At the TM level, the (1 0 0) surface plane of KAgSe (P4/nmm) (d_slab = 4.4 Å) (remark: doubtful: it includes the strain energy of another functional's geometry) shows a γ_surf of 0.43 J/m^2.
At the DD-RSH-CAM level, a Cu_Ga center in InGaO3 II (substituted fraction x = 1/6) shows a calculated gap between the highest occupied and lowest unoccupied levels of 3.776 eV.